DFT results

1. La4GdS4Cl [C2/m]: DFT-r2SCAN ΔE$_{f}$ -2.28 eV per atom
2. BaLa$_{2}$Hg$_{6}$ intermetallic [P6/mmm]: DFT-r2SCAN magnetic moment per atom 0.04 μB per atom
3. Zr3AlO [Pm-3m]: DFT-r2SCAN calculated electronic band gap 0.00 eV
4. AlRuO4 [P21/c]: DFT-r2SCAN cell volume per atom 9.8 Å³/atom